{"formula": "O dangling bond (backed by one Si) with added F near the interface of SiO2 on the polar faces of 4H-SiC", "case": "3.3 Å into the amorphous SiO2 from interface 1, the Si face, (0001), of 4H-SiC against SiO2", "xc": "DFT-HSE06", "remark": "one site in one model; the passivant doesn't stay bonded at the defect; the defect moves or rebonds away from this site; its depth differs with its charge", "M_tot (spin) for charge state -1 [μ_B]": 1, "distance from the F atom to its nearest bonded neighbor, Si, in the -1 charge state [angstrom]": 1.582, "IAO charge of the F atom, charge state -1 [e]": -0.51, "max. Hirshfeld spin per atom (C, q = -1) [μ_B]": 0.65}
{"formula": "O vacancy near the SiO₂-on-Si(001) interface after H addition to the defect", "case": "0.5 Å into the amorphous SiO2 from interface 1", "xc": "DFT-HSE06", "remark": "one site in one model", "M_tot (spin) for charge state -1 [μ_B]": 0.00, "distance from the H atom to its nearest bonded neighbor, Si, in the -1 charge state [angstrom]": 1.506, "IAO charge of the H atom, charge state -1 [e]": -0.16}
{"formula": "silicon vacancy near the interface between SiO₂ and Si₀.₇₅Ge₀.₂₅(110) strained to the Si lattice", "case": "8.7 Å into the Si0.75Ge0.25 from interface 1, at a site bonded to 3 Ge + 1 Si", "xc": "DFT-HSE06", "remark": "one site in one model", "M_tot (spin) for charge state -2 [μ_B]": 0.00, "closest Si···Ge approach across the vacancy at charge state -2 [angstrom]": 2.98}
{"formula": "Ge vacancy near the SiO₂/relaxed Si₀.₂₅Ge₀.₇₅(001) interface", "case": "9.0 Å into the Si0.25Ge0.75 from interface 2, at a site bonded to 3 Ge + 1 Si", "xc": "DFT-HSE06", "remark": "one site in one model", "M_tot (spin) for charge state -1 [μ_B]": 1, "closest Si···Ge approach across the vacancy at charge state -1 [angstrom]": 2.89, "max. Hirshfeld spin per atom (Ge, q = -1) [μ_B]": 0.37}
{"formula": "N replacing O, with added F, close to the interface of the a-SiO₂/a-InGaZnO₄ heterostructure, model no. 2", "case": "3.5 Å into the amorphous InGaZnO4 from interface 1", "xc": "DFT-HSE06", "remark": "one site in one model", "M_tot (spin) for charge state +6 [μ_B]": 0.00}
{"formula": "an O vacancy with added 2 H near the interface of amorphous HfO2 on amorphous InGaZnO4", "case": "2.0 Å into the amorphous InGaZnO4 from interface 2", "xc": "DFT-HSE06", "remark": "one site in one model; the passivant doesn't stay bonded at the defect", "M_tot (spin) for charge state +2 [μ_B]": 0.00}
{"formula": "interstitial hydrogen near the interface between amorphous La₂O₃ and the underlying amorphous SiO₂", "case": "2.8 Å into the amorphous La2O3 from interface 1, bonded to 1 La + 1 O at charge +1, bonded to 4 La at charge -1", "xc": "DFT-HSE06", "remark": "one site in one model; the H stays a proton, with its electrons on the stack's own atoms", "M_tot (spin) for charge state 0 [μ_B]": 1, "distance from the H atom to its nearest bonded neighbor, O, in the 0 charge state [angstrom]": 0.981, "IAO charge of the H atom, charge state 0 [e]": 0.31, "max. Hirshfeld spin per atom (La, q = 0) [μ_B]": 0.19}
{"formula": "vacant In site near the interface of HfO₂ with In-terminated InAs(001)", "case": "6.7 Å into the InAs from interface 2, the lower cation-terminated (001) face of InAs against HfO2, at a site bonded to 4 As", "xc": "DFT-HSE06", "remark": "one site in one model", "M_tot (spin) for charge state -3 [μ_B]": 0.00, "nearest As–As spacing across the vacancy for q = -3 [angstrom]": 3.56}